{"compound": "transition state of the gas-phase protolysis WH2Cp2 + CH3CH2OH → WH2(CH3CH2O)Cp + CpH", "system": "reaction path with 2S+1 = 1", "method": "ωB97X-D3(BJ)", "imaginary frequency magnitude [cm⁻¹]": 1323, "Hirshfeld partial charge summed over the first reactant's atoms [e]": 0.02}
{"compound": "transition state (TS) of IrH(PF3)3 + N2O → IrH(O)(PF3)3 + N2, a gas-phase oxygen transfer", "system": "step 2 of 2 on the triplet surface", "method": "ωB97X-D3(BJ)", "imaginary frequency magnitude [cm⁻¹]": 644, "Hirshfeld partial charge summed over the first reactant's atoms [e]": 0.31, "spin density summed over the first reactant's atoms": 0.88}